## Sn3Pb3Si2 in P3m1, ε_[1-100] = +1%, uniaxial
DFT (PBE) results
strain energy per atom: 0.622 meV per atom
applied uniaxial stress (σ > 0 for tension): 0.529 GPa

## SbBN2 in R3m
rSCAN results
electronic DOS in a window of about ±0.2 eV centered on the Fermi energy: 0.226 states/eV per atom
Fermi velocity averaged over the Fermi surface: 5.019 10⁵ m/s

## GeSi3C3Sn in P3m1
GFN1-xTB (tight binding) results
electronic DOS in a window of about ±0.2 eV centered on the Fermi energy: 0.130 states/eV per atom
VRH shear modulus G: 71.12 GPa
aggregate Young's modulus Y (VRH): 182.7 GPa
elastic stiffness c11: 243.0 GPa
elastic stiffness c12: 79.71 GPa
elastic stiffness c13: 81.47 GPa

## Mo4S3Se4Te in P3m1
GFN1-xTB (tight binding) results
remark: doubtful: it relaxed to a cell whose proportions differ from the given one's by over 8%
calculated minimum direct energy gap: 0.860 eV